Simulation summary

Task: estimate the SevenNet-l3i5 (machine-learned potential) result for orthorhombic Ge8NbTi2V (C222).
Answer: shear modulus (Hill average) 58.17 GPa, Young's modulus (Hill average) 149.4 GPa, highest zone-centre vibration of the computed cell 324.1 cm⁻¹, energy of mixing from TiVGe4 and TiNbGe4 in the F222 structure -0.183 meV/atom, Poisson's ratio (Hill average) 0.284 and longitudinal speed of sound in a polycrystal 5.199 km/s

Q: What does r²SCAN+D3(BJ)-ATM give for cubic ordered HgTe0.25Se0.75 (P-43m) (remark: doubtful)?
A: The shear modulus (Hill average) is 11.52 GPa, the Young's modulus (Hill average) is 32.06 GPa, the Poisson's ratio (Hill average) is 0.392, the longitudinal speed of sound in a polycrystal is 2.859 km/s, the transverse speed of sound in a polycrystal is 1.206 km/s and the elastic Debye temperature is 129.8 K.

Q: What does GGA-PBE give for CdZnW2O8 (P2)?
A: The shear modulus (Hill average) is 22.67 GPa and the Young's modulus (Hill average) is 63.42 GPa.

Q: What does GGA-PBEsol give for tetragonal cadmium diarsenide (I4122)?
A: The shear modulus (Hill average) is 20.33 GPa, the Young's modulus (Hill average) is 52.99 GPa, the elastic constant C11 is 50.77 GPa, the elastic constant C12 is 38.41 GPa, the elastic constant C13 is 36.56 GPa and the elastic constant C33 is 90.80 GPa.

Task: estimate the PET-OMAD-S+D3(BJ) (machine-learned potential) result for monoclinic AlInN6Sc4 (C2/m).
Answer: shear modulus (Hill average) 142.8 GPa, Young's modulus (Hill average) 349.1 GPa, highest zone-centre vibration of the computed cell 694.7 cm⁻¹, energy of mixing from Sc2InN3 and Sc2AlN3 in the P-3m1 structure 24.29 meV/atom, Poisson's ratio (Hill average) 0.222 and longitudinal speed of sound in a polycrystal 8.716 km/s

Q: What does LDA give for rhombohedral Al2GaO6Sc (R3)?
A: The shear modulus (Hill average) is 110.8 GPa, the Young's modulus (Hill average) is 286.4 GPa, the highest zone-centre vibration of the computed cell is 711.0 cm⁻¹, the energy of mixing from GaAlO3 and ScAlO3 in the R-3 structure is 9.360 meV/atom, the Poisson's ratio (Hill average) is 0.292 and the longitudinal speed of sound in a polycrystal is 8.963 km/s.

Q: What does GFN1-xTB (tight binding) give for trigonal Ge7Si5 (P3m1)?
A: The shear modulus (Hill average) is 36.24 GPa, the Young's modulus (Hill average) is 93.58 GPa, the elastic constant C11 is 130.1 GPa, the elastic constant C12 is 55.02 GPa and the elastic constant C13 is 39.36 GPa.

Task: estimate the PET-OMat-S (machine-learned potential) result for tetragonal ordered Sn0.25Si0.25Ge0.5 (P-4m2).
Answer: shear modulus (Hill average) 34.99 GPa, Young's modulus (Hill average) 86.54 GPa and energy of mixing from SiGe and SnGe in the F-43m structure 47.76 meV/atom

Q: What does MACE-MPA-0 (machine-learned potential) give for triclinic Cs2Na2O4Si (P-1)?
A: The shear modulus (Hill average) is 9.31 GPa, the Young's modulus (Hill average) is 25.41 GPa, the highest zone-centre vibration of the computed cell is 874.2 cm⁻¹, the Poisson's ratio (Hill average) is 0.364, the longitudinal speed of sound in a polycrystal is 3.367 km/s and the transverse speed of sound in a polycrystal is 1.556 km/s.

Q: What does MACE-MPA-0 (machine-learned potential) give for monoclinic MgO6Zn5 (C2)?
A: The shear modulus (Hill average) is 42.41 GPa and the Young's modulus (Hill average) is 114.5 GPa.

Task: estimate the PET-MAD-S 1.6 (machine-learned potential) result for trigonal C4Si3W (P3m1).
Answer: shear modulus (Hill average) 134.8 GPa, Young's modulus (Hill average) 336.7 GPa, elastic constant C11 427.0 GPa, elastic constant C12 130.5 GPa, elastic constant C13 100.8 GPa and elastic constant C33 493.9 GPa

Q: What does PET-MAD-S 1.6 (machine-learned potential) give for rhombohedral C5MoSi4 (R3m)?
A: The shear modulus (Hill average) is 133.6 GPa, the Young's modulus (Hill average) is 329.8 GPa, the elastic constant C11 is 413.1 GPa, the elastic constant C12 is 116.1 GPa, the elastic constant C13 is 85.09 GPa and the elastic constant C33 is 465.1 GPa.

Task: estimate the LDA result for Ca3Ag3As2P (P-62m) (remark: doubtful).
Answer: shear modulus (Hill average) 47.50 GPa, Young's modulus (Hill average) 119.0 GPa, elastic constant C11 141.9 GPa, elastic constant C12 49.61 GPa, elastic constant C13 49.53 GPa and elastic constant C33 139.6 GPa

Task: estimate the PET-OMat-S (machine-learned potential) result for orthorhombic Fe2Mn (Fmmm).
Answer: shear modulus (Hill average) 78.76 GPa, Young's modulus (Hill average) 204.4 GPa, Poisson's ratio (Hill average) 0.298, longitudinal speed of sound in a polycrystal 5.770 km/s, transverse speed of sound in a polycrystal 3.097 km/s and elastic Debye temperature 459.8 K

Task: estimate the SevenNet-l3i5 (machine-learned potential) result for trigonal CHfNNb (P3m1).
Answer: shear modulus (Hill average) 133.8 GPa, Young's modulus (Hill average) 348.6 GPa, elastic constant C11 470.8 GPa, elastic constant C12 206.2 GPa, elastic constant C13 195.8 GPa and elastic constant C33 521.7 GPa

Task: estimate the PET-OMat-S (machine-learned potential) result for orthorhombic ordered NiGe0.5Si0.5 (Pmc21).
Answer: shear modulus (Hill average) 56.12 GPa and Young's modulus (Hill average) 149.4 GPa